Relaxed structures from a DFT study of the reaction SiH3* + H* → SiH4(g) (recombinative desorption) at an adatom and the nearest rest atom (N-SiH3 and In-H) on otherwise H-covered InN(0001)-2×2 with N adatoms

They can include metastable forms and reference structures, such as a clean host or a free molecule. Learned potentials proposed many of the starting structures, and made any amorphous part.

A slab (B3F9H17In48N51Si), relaxed in r2SCAN+rVV10 with the first 45 atoms held:
129
Lattice="12.2549 0 0 -6.1275 10.6131 0 0 0 27.5" pbc="T T F"
F 3.507 1.156 6
F 9.5 2.459 6
F -0.753 3.46 6
F -2.62 4.693 6
F 3.373 5.997 6
F 5.375 6.998 6
F 3.507 8.231 6
F -2.754 9.535 6
F -0.753 10.536 6
B 4.085 0 6.457
B -2.042 3.538 6.457
B 4.085 7.075 6.457
H 10.213 0 6.987
H 1.021 1.769 6.987
H 7.149 1.769 6.987
H 4.085 3.538 6.987
H 1.021 5.307 6.987
H 7.149 5.307 6.987
H -2.043 7.075 6.987
H -5.106 8.844 6.987
H 1.021 8.844 6.987
N 4.085 0 7.997
N 10.213 0 7.997
N 1.021 1.769 7.997
N 7.149 1.769 7.997
N -2.042 3.538 7.997
N 4.085 3.538 7.997
N 1.021 5.307 7.997
N 7.149 5.307 7.997
N -2.043 7.075 7.997
N 4.085 7.075 7.997
N -5.106 8.844 7.997
N 1.021 8.844 7.997
In 2.042 0 8.685
In 8.17 0 8.685
In -1.021 1.769 8.685
In 5.106 1.769 8.685
In 2.042 3.538 8.685
In 8.17 3.538 8.685
In -1.021 5.307 8.685
In 5.106 5.307 8.685
In -4.085 7.075 8.685
In 2.042 7.075 8.685
In -1.021 8.844 8.685
In 5.106 8.844 8.685
N 8.177 0.013 10.836
N 5.11 1.776 10.835
N 11.222 1.76 10.846
N 8.169 3.522 10.846
N 2.05 3.55 10.837
N -1.017 5.314 10.835
N 5.095 5.298 10.848
N -4.077 7.088 10.836
N 2.041 7.061 10.848
N -1.033 8.836 10.846
N 5.111 8.852 10.835
N -4.087 10.598 10.847
In 4.092 0.013 11.547
In 1.02 1.767 11.505
In -2.035 3.551 11.547
In 7.15 5.305 11.505
In 4.093 7.089 11.547
In 1.02 8.844 11.505
In 7.131 1.769 11.574
In 4.094 3.522 11.573
In 1.003 5.306 11.573
In -2.034 7.061 11.574
In 7.131 8.844 11.574
In 4.093 10.598 11.573
N 1.022 1.769 13.629
N 7.153 5.309 13.629
N 1.022 8.849 13.629
N 4.104 0.035 13.718
N 7.113 1.769 13.735
N 4.103 3.506 13.737
N -2.022 3.572 13.718
N 0.984 5.306 13.737
N -2.024 7.044 13.736
N 4.105 7.111 13.719
N 7.113 8.843 13.736
N 4.102 10.582 13.735
In 5.13 5.311 14.348
In 2.034 7.098 14.348
In 2.035 0.019 14.356
In -1.001 1.772 14.356
In 2.03 3.516 14.358
In 8.164 3.558 14.356
In 8.16 7.057 14.366
In -1.001 8.849 14.356
In 2.032 10.595 14.366
In 5.107 1.765 14.567
In -1.025 5.305 14.568
In 5.107 8.845 14.568
N 2.015 0.049 16.472
N -0.965 1.77 16.472
N 2.013 3.484 16.476
N 8.146 3.589 16.472
N 5.168 5.311 16.468
N 8.144 7.027 16.481
N 2.013 7.13 16.467
N -0.966 8.85 16.473
N 2.013 10.567 16.48
N 5.107 1.773 16.899
N -1.018 5.309 16.899
N 5.106 8.845 16.899
In 10.13 0.145 17.304
In 1.018 1.764 17.306
In 7.315 1.774 17.304
In 10.133 3.396 17.305
In 4.004 3.687 17.276
In 1.192 5.309 17.276
In 7.153 5.306 17.306
In 4.001 6.933 17.277
In -2.121 7.223 17.305
In -4.939 8.845 17.305
In 1.018 8.848 17.306
In -2.125 10.474 17.306
N 9.194 1.773 18.55
N 3.066 5.311 18.569
N -3.061 8.849 18.551
H 1.023 1.776 19.061
H 7.127 5.297 19.061
H 1.028 8.823 19.061
H 9.194 1.774 19.569
H -3.06 8.849 19.57
Si 3.066 5.309 20.296
H 3.602 4.036 20.863
H 1.695 5.479 20.865
H 3.899 6.409 20.867

A slab (B3F9H17In48N51Si), relaxed in r2SCAN+rVV10 with the first 45 atoms held:
129
Lattice="12.2549 0 0 -6.1275 10.6131 0 0 0 27.5" pbc="T T F"
F 3.507 1.156 6
F 9.5 2.459 6
F -0.753 3.46 6
F -2.62 4.693 6
F 3.373 5.997 6
F 5.375 6.998 6
F 3.507 8.231 6
F -2.754 9.535 6
F -0.753 10.536 6
B 4.085 0 6.457
B -2.042 3.538 6.457
B 4.085 7.075 6.457
H 10.213 0 6.987
H 1.021 1.769 6.987
H 7.149 1.769 6.987
H 4.085 3.538 6.987
H 1.021 5.307 6.987
H 7.149 5.307 6.987
H -2.043 7.075 6.987
H -5.106 8.844 6.987
H 1.021 8.844 6.987
N 4.085 0 7.997
N 10.213 0 7.997
N 1.021 1.769 7.997
N 7.149 1.769 7.997
N -2.042 3.538 7.997
N 4.085 3.538 7.997
N 1.021 5.307 7.997
N 7.149 5.307 7.997
N -2.043 7.075 7.997
N 4.085 7.075 7.997
N -5.106 8.844 7.997
N 1.021 8.844 7.997
In 2.042 0 8.685
In 8.17 0 8.685
In -1.021 1.769 8.685
In 5.106 1.769 8.685
In 2.042 3.538 8.685
In 8.17 3.538 8.685
In -1.021 5.307 8.685
In 5.106 5.307 8.685
In -4.085 7.075 8.685
In 2.042 7.075 8.685
In -1.021 8.844 8.685
In 5.106 8.844 8.685
N 8.177 0.013 10.835
N 5.11 1.777 10.835
N 11.222 1.76 10.846
N 8.168 3.523 10.846
N 2.05 3.551 10.837
N -1.016 5.314 10.835
N 5.094 5.298 10.848
N -4.078 7.088 10.835
N 2.041 7.06 10.848
N -1.033 8.836 10.846
N 5.11 8.851 10.834
N -4.087 10.598 10.846
In 4.093 0.014 11.547
In 1.021 1.767 11.505
In -2.035 3.551 11.546
In 7.149 5.305 11.505
In 4.093 7.089 11.549
In 1.021 8.843 11.505
In 7.131 1.769 11.573
In 4.094 3.523 11.575
In 1.004 5.306 11.575
In -2.034 7.061 11.573
In 7.131 8.844 11.573
In 4.094 10.598 11.573
N 1.022 1.771 13.63
N 7.152 5.309 13.629
N 1.022 8.848 13.63
N 4.105 0.035 13.717
N 7.112 1.768 13.734
N 4.103 3.506 13.739
N -2.022 3.572 13.717
N 0.985 5.306 13.739
N -2.025 7.044 13.734
N 4.105 7.111 13.722
N 7.113 8.844 13.734
N 4.103 10.582 13.734
In 2.036 0.02 14.355
In -1.001 1.773 14.355
In 2.03 3.517 14.363
In 8.163 3.557 14.355
In 5.13 5.311 14.353
In 2.034 7.098 14.353
In 8.16 7.057 14.364
In -1.001 8.848 14.355
In 2.032 10.595 14.364
In 5.107 1.765 14.568
In -1.025 5.305 14.567
In 5.107 8.846 14.567
N 2.017 0.049 16.47
N -0.966 1.771 16.47
N 2.012 3.485 16.482
N 8.146 3.587 16.47
N 5.168 5.31 16.474
N 8.143 7.028 16.478
N 2.014 7.13 16.474
N -0.967 8.848 16.47
N 2.015 10.566 16.478
N 5.108 1.772 16.898
N -1.02 5.309 16.898
N 5.108 8.846 16.898
In 10.13 0.146 17.303
In 1.017 1.761 17.307
In 7.317 1.773 17.303
In 10.133 3.397 17.304
In 4.004 3.685 17.281
In 1.189 5.31 17.281
In 7.156 5.306 17.307
In 4.004 6.935 17.279
In -2.123 7.223 17.303
In -4.938 8.846 17.304
In 1.017 8.85 17.307
In -2.125 10.474 17.303
N 9.193 1.773 18.55
N -3.062 8.848 18.55
N 3.067 5.311 18.575
H 1.01 1.749 19.061
H 7.161 5.298 19.061
H 1.007 8.85 19.061
H 9.193 1.773 19.569
H -3.062 8.849 19.569
Si 3.076 5.32 20.3
H 4.465 5.323 20.847
H 2.388 4.123 20.868
H 2.386 6.523 20.853
